Calculated properties

Crystal; Case; Method; Remark; Result
amorphous InGaZnO4 with 6.9 OH per nm²; "band of the bend of OH bonded to Ga and In (the lower in wavenumber of 2 such; one mode per cell) at the reacting site after the step O-H* + O-MoO2Cl* → (O)2MoO2* + HCl (earlier: MoO2Cl2 binds at O-H and loses Cl as HCl), 1.2 nm² cell"; rev-vdW-DF2; "such values missed their lab check in r2SCAN+rVV10; one small patch, and a learned potential made the glass; the product may have lower forms"; ω_harm 741 1/cm
CH3CH2I* dissociation into CH3CHI* + H* on the Ru(0001) surface at an acac coverage of 2.5 nm⁻²; 1.59 nm² cell, acac: acetylacetonate; RPBE//rev-vdW-DF2; the barrier may be too high, as the path starts above the reactants' lowest state; "activation barrier for the back reaction starting from separately adsorbed products 0.71 eV; transition-state energy relative to the gas-phase reactant 1.50 eV"